DFT results

Compound, Symmetry, System, Method, Remark, Result
tantalum disilicide, P6₂22, -, RPBE on rescaled r²SCAN geometries, not checked against measurements, bulk ballistic conductance per unit area along [12̄10] at 300 K 0.370 ×10¹⁵ S/m²
polar o-HfO₂ co-doped on the cation sublattice with Mg (6.25%) and W (6.25%), -, "zero stress, single Hf₂₈Mg₂W₂O₆₄ SQS, homogeneous polarization switching via the tetragonal phase", DFT (PBEsol), not checked against measurements; the tetragonal structure is distorted, "polarization reversal barrier 60.5 meV per formula unit; energy offset of the reversed-polarization state from the starting state, without dopant migration -3.2 meV per formula unit; ½ΔP on switching, c-axis component 53.8 μC cm⁻²"
atomic hydrogen adsorbed on the Ir(211) surface with 2.2 preadsorbed acetylacetonate ligands per nm², -, "1.82 nm² cell, acac: acetylacetonate", rev-vdW-DF2, this method missed its lab check on clean surfaces, ΔEf (vs. H₂(g)) -0.47 eV
aqueous [SiO2(C9H6NO)(OH)]²⁻, -, "tetrahedral, singlet, ligand bound by 1 phenolic O; ligand, in any protonation state: 8-hydroxyquinolinate", B3LYP-D4/C-PCM with no outer waters, -, Si–O bond length to the phenolic donor 1.747 Å; Si–O_oxo distance 1.591 Å; bond length R(Si–OH) 1.701 Å
reaction Rh(EtCp)(cod)* → Rh(cyclo[C(CHCH3)CHCHCHCH])(cod)* + H* on Rh(111) precovered with 7.6 O per nm², -, "1.57 nm² cell, cod: 1,5-cyclooctadiene", optB88-vdW//rev-vdW-DF2, "the same calculation in rev-vdW-DF2 missed its lab check on clean surfaces' barriers; the layer has a lower arrangement that the search missed; the layer rearranges into a higher form than its reference, and a lower one may exist; the search may have missed a lower arrangement of the layer; it binds differently on the clean surface", ΔETS relative to the clean surface (gas-phase reference for both) 0.61 eV
α-cristobalite SiO₂(101) slab bearing 4.9 single silanols (≡Si-OH) per square nanometer of surface, -, "band of the O-H stretch of OH bonded to Si (2 modes per cell) at the reacting site after the step O-MoOCl3* + H → O-MoOCl2* + HCl (earlier: MoOCl4 binds at O-H and loses Cl as HCl), cell area 1.6 nm²", r²SCAN+rVV10, such values missed their lab check in r2SCAN+rVV10; the product may have lower forms, harmonic wave number of the lowest-energy mode in the band 3776 1/cm; harmonic wavenumber of the highest mode in the band 3787 1/cm
m-hafnium(IV) oxide, -, "Nb–Si complex (NbHf–SiHf), charge -1, spin 1, about C1 symmetry, nucleus: Nb with 7 O at 2.10 to 2.31 Å, part of the defect and with the most spin", DD-PBE0 on HSE06 geometries, not checked against measurements, ⁹³Nb quadrupolar coupling constant (CQ) -59.3 MHz
"Si0.5Ge0.5(100)-(2×1), with one H on each dimer atom", -, "recoil ejection of GeH from the surface, kick along the outward normal to the group GeH as a whole, which has 2 Ge-Ge and 1 Ge-Si bonds to the surface and whose Ge lies 1.45 Å below the highest atom, 1.22 nm² cell at 0 K", r²SCAN molecular dynamics, not checked against measurements, estimated outward kinetic energy of the ejected GeH after a recoil of 8.735 eV 0.20 eV
SiCl₄* → SiCl₃* + Cl* step on NbSi₂(101̄2) with Si termination and 9.1 Cl per nm² preadsorbed, -, surface cell area 1.53 nm², harmonic transition-state theory on r²SCAN+rVV10//rev-vdW-DF2, "the same calculation in rev-vdW-DF2 missed its lab check on clean surfaces' barriers; the surface itself rearranges; the layer rearranges into a lower form than its reference; the layer has a lower arrangement that the search missed; the barrier may be too high, as the path starts above the reactants' lowest state; counts from the reactant's rearranged layer; the top may be too high, as its layer is in a higher form than the reactant's; the search may have missed a lower arrangement of the layer; may include a further rebuilding of the surface; the barrier may be too low, as DFT didn't follow the whole path; may be too fast, as any rise to the separated fragments isn't counted", lg(k_fwd/s⁻¹) at 200 °C -11.9; lg(k_fwd/s⁻¹) at 300 °C -7.6; lg(k_fwd/s⁻¹) at 400 °C -4.5
"breaking of the Sn-O bond in a cluster model of SnO₂, SnF₃-OSn(OH)₃, by aqueous H₂O₂ along a pathway that preserves the latter's O-O bond", -, "3 additional explicit water molecules, 1 M etchant, pathway in which the metal first binds the incoming group", PBE0-D3(BJ)/SMD//B3LYP-D4, "this method missed its lab check; the metal has fewer neighbors than in many solids, so may react far more easily than its film; the metal may hold too few waters; ωB97M-V's barriers on metals are below measured ones; forms with a further bridge, which can be much lower, were left out", "Gibbs free energy barrier at 25 °C (largest rise from the reactants or any preceding minimum, including off-path minima) 55.2 kJ/mol; log10 of the per-bond transition state theory rate in s⁻¹ at 25 °C in 1 M etchant 3.1"
short-circuited capacitor of tetragonal P4mm PbZr₀.₅Ti₀.₅O₃(001) with TiN(001) electrodes, -, "16 cation planes thick, ending in (Zr,Ti)O2 below and PbO above, ordered alloy, rock-salt TiN strained to fit the film, abrupt single-domain model", r²SCAN+rVV10, "not checked against measurements; the electrode is strained by up to 5.5%; sensitive to spin; carriers spilled into the film in r2SCAN+rVV10, so barriers and fields reflect a pinned band edge, not the interface; electrons in the film probably pin an interface's barrier; such voltages were far off in lab checks, mostly with the wrong sign", "built-in potential difference at zero D field (electron SBH, top minus bottom) 0.19 V"
TiRu, Pm3̄m, "vacancy-mediated Rh diffusion, initial configuration Rh on Ti site plus V(Ti), ground-state pair has Rh shifted to the Ru site", RPBE on r²SCAN geometries, the same calculation in r2SCAN missed its lab check; an upper bound, activation energy of diffusion at a fixed vacancy concentration 2.36 eV